Calculated properties

According to r²SCAN, Sc3Al2N5 (C2/m, monoclinic) has a heat of formation of -1.80 eV atom⁻¹.

According to GGA-PBE, Ga2LaYO6 (R32, rhombohedral) (remark: doubtful) has a hole eff. mass (directional harmonic avg.) of 1.705 m_0.

At the MACE-MPA-0 (machine-learned potential) level, the (110) surface of Fe3NiB2 (Fmm2) (3.6 Å film) shows a specific surface energy of 2.50 J m⁻².

At the GGA-PBEsol level, the (001) surface of monoclinic ZnWO4 (9.8 Å thick film) shows a CBM depth below vacuum of 4.95 eV.

According to HSE, Cu2GaAlO4 (P-3m1, trigonal) has a theoretical direct gap Eg,dir of 3.924 eV.

According to r²SCAN, N substituting for O (site 1 of 4) in Y2TaNbO8 (C2) (1 in 16) has a total spin moment per cell of 1 μ_B and a maximum atom-resolved spin moment of 0.583 μ_B.

At the GGA-PBEsol level, the (100) surface of Au5CuSn6 (C2/m) (13.2 Å film) shows a WF of 4.66 eV.

According to GGA-PBE, a neutral Cu vacancy in CuSi2P3 (P3m1) (24-atom cell) has an electronic DOS in a window of about ±0.4 eV centered on the Fermi energy of 0.367 states/eV per atom.

At the PBE+D3(BJ) level, Bi substituting for Zr in HfZrSnS6 (P3m1, trigonal) (1 in every 4 substituted) (remark: doubtful) shows a total spin moment per cell of 0.226 μ_B and a maximum atom-resolved spin moment of 0.022 μ_B.

At the PW91 level, the (101) surface of L1₀-ordered AuAg (7.2 Å thick film) shows a WF of 4.77 eV.

According to r²SCAN, Hf2ZrSe3Te3 (P3m1, trigonal) has an electronic DOS in a window of about ±0.4 eV centered on the Fermi energy of 0.167 states/eV per atom.

At the SevenNet-l3i5 (machine-learned potential) level, BiAuO3 (Ama2, orthorhombic) shows a bulk modulus B0 of 60 GPa.

According to PBE+D3(BJ), Bi3SbSe2Te4 (Pm, monoclinic) has a cell parameter a of 7.405 Å, a b lattice parameter of 4.271 Å, a length of lattice vector c of 10.20 Å, a density of 7.523 g cm⁻³, a mean nearest-neighbour distance of 2.993 Å and a β (conventional cell) of 104.1 deg.

At the GGA-PBEsol level, GaAl3N4 (C222, orthorhombic) (-2.4% in-plane biaxial strain, (110)-oriented (pseudocubic {100})) shows a cell parameter a of 4.306 Å, a b lattice parameter of 4.521 Å and a length of lattice vector c of 8.584 Å.

At the vdW-DF-C09 level, the (11-20) surface of Ga2Al3P4As (R3m, rhombohedral) (7.8 Å thick film) (remark: doubtful: it includes the strain energy of another functional's geometry) shows a specific surface energy of 1.07 J m⁻².

According to GGA-PBEsol, SnGeSTe (R3m, rhombohedral) has a cell parameter a of 4.106 Å, a length of lattice vector c of 20.47 Å, a density of 5.852 g cm⁻³, a mean nearest-neighbour distance of 2.788 Å and a closest atom–atom distance of 2.745 Å.

At the GGA-PBEsol level, Ba2TiPbO6 (P4mm, tetragonal) shows a cell parameter a of 5.799 Å and a length of lattice vector c of 4.269 Å.

At the r2SCAN+rVV10 level, a sheet of TiSeTe (P3m1) (3 layers) shows an electronic DOS in a window of about ±0.2 eV centered on the Fermi energy of 0.361 states/eV per atom.

At the revPBE level, the (111) surface of β-Co (4.0 Å thick film) shows an electronic DOS in a window of about ±0.2 eV centered on the Fermi energy of 0.740 states/eV per atom, a spin polarization P close to the Fermi level of -58.30 % and a maximum atom-resolved spin moment of 1.679 μ_B.

According to r²SCAN, the (010) surface of monoclinic KO3Cl (8.4 Å thick film) has a CBM depth below vacuum of 1.19 eV.

According to PET-OMat-S+D3(BJ) (machine-learned potential), Cd3ZnSe2S2 (Pmm2) has a bulk modulus B0 of 57 GPa.

At the r²SCAN level, the (11-20) surface of ScY2AlO6 (P-6m2, hexagonal) (3.5 Å thick film) shows a mean nearest-neighbour distance of 1.947 Å, a slab thickness between the outermost nuclei of 2.286 Å and a closest atom–atom distance of 1.773 Å.

According to PBEsol+D3, a sheet of epsilon-GaTe (P-6m2) (2 layers) (remark: doubtful) has a CBM depth below vacuum of 3.86 eV.

At the AM05 level, KNaTaNbO6 (Pmmm, orthorhombic) (remark: doubtful: the cell and its end members may not have kept one structure) shows a ΔH_mix relative to K2TaNbO6 (P4/mmm) and Na2TaNbO6 (P4/mmm) of 0.858 meV per atom.

According to GGA-PBEsol, Mg substituting for Ga (site 2 of 5) in Ga5P4As (Cm, monoclinic) (1 in every 15 substituted) has a substitutional energy of 0.67 eV.

According to r²SCAN, the (010) surface of Sc4InN5 (Immm) (4.5 Å film) has an ionization potential of 3.95 eV.

At the RPBE level, the (10-10) surface of Ta2NbN3 (P-62m, hexagonal) (17.7 Å thick film) shows an electronic DOS in a window of about ±0.2 eV centered on the Fermi energy of 0.297 states/eV per atom.

At the GGA-PBE level, Sn2SiGeO8 (Immm) shows a cell parameter a of 6.054 Å, a b lattice parameter of 6.436 Å, a length of lattice vector c of 6.562 Å, a density of 6.054 g cm⁻³, a mean nearest-neighbour distance of 1.885 Å and a mean interatomic distance between tin and its 6 nearest neighbouring atoms of 2.059 Å.

According to WC, the (0001) surface of Pt2Ga3 (P-3m1, trigonal) (10.4 Å thick film) (remark: doubtful) has an electronic DOS in a window of about ±0.2 eV centered on the Fermi energy of 0.195 states/eV per atom.

At the HSE06@PBE level, the (100) surface of orthorhombic ZnSiN2 (Pna21) (5.2 Å film) shows a theoretical direct gap Eg,dir of 3.783 eV.

At the r²SCAN level, ThAu (Cmcm, orthorhombic) (+1.5% biaxial strain in the (001) plane) shows an electronic DOS in a window of about ±0.4 eV centered on the Fermi energy of 0.946 states/eV per atom.

At the CHGNet 0.3.0 (machine-learned potential) level, the (110) surface of GeSiO4 (I4_1md, tetragonal) (4.4 Å thick film) shows a specific surface energy of 0.64 J m⁻².